DFT results

* Sc_Al substitution at the Σ5 (310)[001] STGB in Cu3Au-type Al3Sc, solute coverage 0.95 atoms/nm²: DFT (r2SCAN) (remark: not checked against measurements) ΔE_seg, most stable site, referenced to the like site in bulk Al3Sc (negative for binding) -1.28 eV